First-principles data

| Formula | System | Method | Remark | C_Q(¹¹⁵In) [MHz] |
|---|---|---|---|---|
| a-InGaZnO<sub>4</sub> (cooling rate 3 K/ps) | In atom (bonded to 6 O; to 5 O without the defect; 3.48 Å from the defect) at interstitial H (charge -1; as H on metal; nearest metals Zn at 1.6 Å, Zn at 1.8 Å, Ga at 3.0 Å, Zn at 3.4 Å and Zn at 3.4 Å) | HSE06 on r2SCAN geometries | such values missed their lab check, which had only other elements; a learned potential made the glass; usually not the lowest form at this charge; includes a lasting rearrangement of the glass | 276 |